DFT results

[r²SCAN+rVV10] BaSrZnP₂ [Cmc2₁], T/K = 600: lattice thermal conductivity κL in the a direction = 1.2 W/(m K), κL along b = 0.61 W/(m K), c-axis phonon thermal conductivity kph = 0.78 W/(m K)